{"formula": "ZnO(10-10) (wurtzite, clean surface)", "case": "surface Zn atom (bonded to 2 O, and to Cl of the adsorbate; 0.1 Å above the adsorbate-free surface's top heavy atom) beside the adsorbed product of the step TiCl3* → TiCl2* + Cl* (earlier: TiCl4 dissociates at its bond to Cl), surface concentration Γ = 0.75 nm⁻²", "xc": "r2SCAN on r2SCAN+rVV10 geometries", "remark": "the product may have lower forms", "Q_Bader of Zn (ground state) [e]": 1.20, "Bader charge on Zn in the core-hole state, including the charge of the hole [e]": 1.73}